Simulation summary

the reaction SiCl2* → SiCl* + Cl* on Ru(0001) precovered with 15.7 Si per nm², 1.02 nm² cell; r2SCAN+rVV10//rev-vdW-DF2 (remark: the same calculation in rev-vdW-DF2 missed its lab check on clean surfaces' barriers; the layer is metastable); forward barrier E_a,fwd, referenced to the adsorbed reactant: 0.17 eV; transition-state energy relative to the separately adsorbed products: 0.67 eV; apparent activation energy relative to the gas-phase reactant: -2.54 eV; transition-state energy relative to that on the clean surface, both referenced to the gas phase: 1.29 eV